First-principles data

compound & system & theory & remark & result \\
\hline
bare cubic-phase TaN(100) with a distortion & dichlorobis(cyclopentadienyl)hafnium adsorbed, surface cell area 1.54 nm² & r²SCAN+rVV10 & a structure isn't fully relaxed; its electronic state is in doubt; the ideal slab's distortion is peculiar to this cell & adsorption-induced change in cell dipole moment, positive with the positive end outward 0.52 e Å; work function change upon adsorption -0.67 eV; zero-point correction to the adsorption energy, ΔE_ZPE 0.01 eV; adsorption entropy ΔS_ads at 250 °C and 1 bar, harmonic approximation -206 J/(mol K) \\
wurtzite-type CoO(0001) surface with a bridging OH coverage of 5.7 nm⁻² (model of the native oxide of Co) & bis(ethylcyclopentadienyl)ruthenium adsorbed on a full inhibitor layer of (dimethylamino)trimethylsilane (bound by SiMe3(NMe2) + H* → SiC3H9* + C2H7N; 2.8 per nm²), surface cell area 1.40 nm² & transition-state theory on optB88-vdW//r²SCAN+rVV10 & not checked against measurements; this method nearly closes the oxide's gap; with estimated vibrations & decadic logarithm of the molecular desorption rate constant in s⁻¹ at 150 °C 9.9; decadic logarithm of the molecular desorption rate constant in s⁻¹ at 250 °C 11.5; decadic logarithm of the molecular desorption rate constant in s⁻¹ at 350 °C 12.6 \\
clean (111) surface of platinum & reaction [C4H7O]* + Ru(tmm)(CO)3 → [C4H7O]Ru(tmm)(CO)2* + CO (Ru(tmm)(CO)3 = tricarbonyl(trimethylenemethane)ruthenium) at a full inhibitor layer of butanal (bound by butanal → C4H7O* + ½ H2; 5.4 per nm²), at a gas pressure of 10 Pa, in a 1.67 nm² simulation cell & transition-state theory on rev-vdW-DF2//r²SCAN+rVV10 & not checked against measurements; from a constrained structure, not a true saddle; the reference layer relaxed to a lower form; with estimated vibrations & base-10 logarithm of the unimolecular rate constant from the adsorbed state in s⁻¹ at 250 °C -31.7 \\
clean (111) surface of copper & tricarbonyl(trimethylenemethane)ruthenium adsorbed on a full inhibitor layer of hexafluoroacetylacetone (enol) (bound by Hhfac → C5HO2F6* + ½ H2; 2.7 per nm²), less one molecule per cell,, surface cell area 1.48 nm² & transition-state theory on rev-vdW-DF2//r²SCAN+rVV10 & not checked against measurements; the inhibitors move aside, over an unknown barrier; with estimated vibrations & decadic logarithm of the molecular desorption rate constant in s⁻¹ at 150 °C 11.5; decadic logarithm of the molecular desorption rate constant in s⁻¹ at 250 °C 12.8 \\
TiN(100) (clean surface) & reaction [C6H6N]* + TiI4 → I* + [C6H6N]TiI3* at a full inhibitor layer of aniline (bound by aniline → C6H6N* + ½ H2; 4.5 per nm²), less one molecule per cell,, surface cell area 1.78 nm² & r²SCAN+rVV10 & - & Bader charge on the reacting N atom in the transition state -1.27 e; Bader charge on the reacting I atom in the transition state -0.52 e \\
adsorbate-free (010) face of NiSi (Miller indices referred to the Pnma cell with b shortest) & reaction Ru(EtCp)2 → Ru(EtCp)* + EtCp* (Ru(EtCp)2 = bis(ethylcyclopentadienyl)ruthenium) at a full inhibitor layer of aniline (bound by aniline → C6H6N* + H*; 2.7 per nm²), less one molecule per cell,, at a gas pressure of 10 Pa, in a 1.13 nm² simulation cell & transition-state theory on rev-vdW-DF2//r²SCAN+rVV10 & not checked against measurements; crowded by its periodic images; from a constrained structure, not a true saddle; the slab has a lower form; with estimated vibrations & activation energy for reaction out of the adsorbed state from the Arrhenius equation at 250 °C 1.34 eV; base-10 logarithm of the unimolecular rate constant from the adsorbed state in s⁻¹ at 250 °C 0.2 \\
clean a-Al2O3 surface & reaction HfCl4 → HfCl3* + Cl* at a full inhibitor layer of aniline (bound by aniline → C6H6N* + H*; 2.7 per nm²), surface cell area 1.11 nm² & HSE06-D3(BJ)//r²SCAN+rVV10 & not checked against measurements; one patch of a glass that a learned potential made & transition-state energy relative to the separated reactants 0.35 eV; barrier height measured from the adsorbed state 1.83 eV; shift of the transition-state energy by the inhibitor, inhibited less uninhibited surface, each at its best site 3.14 eV \\
clean a-HfO2 surface & reaction [C6H6N]* + MoO2Cl2 → Cl* + [C6H6N]MoO2Cl at a full inhibitor layer of aniline (bound by aniline → C6H6N* + H*; 1.7 per nm²), at a gas pressure of 10 Pa, in a 1.19 nm² simulation cell & transition-state theory on HSE06-D3(BJ)//r²SCAN+rVV10 & not checked against measurements; one patch of a glass that a learned potential made; with estimated vibrations & kB T² d ln k_des/dT for the gaseous product at 400 °C 0.84 eV; log10 k_des (k_des in s⁻¹) for the gaseous product at 400 °C 11.8 \\
amorphous Si3N4 film surface with NH2 and NH site densities of 4.3 and 4.3 nm⁻², respectively & tetrakis(dimethylamido)hafnium adsorbed on a full inhibitor layer of pinacolborane (bound by HBpin + H* → BC6H12O2* + H2; 1.7 per nm²), surface cell area 1.16 nm² & transition-state theory on rev-vdW-DF2//r²SCAN+rVV10 & not checked against measurements; one patch of a glass that a learned potential made; the slab has a lower form; with estimated vibrations & Arrhenius activation energy of molecular desorption at 250 °C 0.64 eV; decadic logarithm of the molecular desorption rate constant in s⁻¹ at 150 °C 11.5; decadic logarithm of the molecular desorption rate constant in s⁻¹ at 250 °C 13.0 \\
Si(100)-(2×1), with one Cl on each dimer atom & reaction Cl* + MoOCl4 → MoOCl5* (bound by one of its O in the place of that Cl), 1.18 nm² cell & HSE06-D3(BJ)//r²SCAN+rVV10 & r2SCAN+rVV10 missed its lab check on barriers & barrier height measured from the adsorbed state 1.17 eV; transition-state energy relative to the separated reactants 0.60 eV \\
amorphous SiO2 with 4.1 OH per nm² & reaction O-H* + HfCl4 → O-HfCl3* + HCl at a full inhibitor layer of octylphosphonic acid (bound by OctPO3H2 + OH* → PC8H18O3* + H2O; 4.1 per nm²), less one molecule per cell,, 1.45 nm² cell & HSE06-D3(BJ)//r²SCAN+rVV10 & not checked against measurements; one patch of a glass that a learned potential made; the reference layer relaxed to a lower form; the slab has a lower form & reaction energy from the separated reactants to the adsorbed products -1.25 eV; energy of the separated products relative to the separated reactants -1.22 eV \\
H/Ge(100)-(2×1) at one H per dimer atom & reaction HfCl4 → HfCl3* + Cl*, surface cell area 1.28 nm² & r²SCAN+rVV10 & - & d_Hf-Ge (new bond, product state) 2.60 Å; d_Cl-Ge (new bond, product state) 2.18 Å \\